Simulation summary

Crystal; Symmetry; Functional; Mean Bader charge (Zr) [e]; Mean Bader charge (Ga) [e]; Mean Bader charge (Al) [e]
Zr₂GaAl₂; Fdd2; DFT (r2SCAN); 1.11; -1.43; -0.39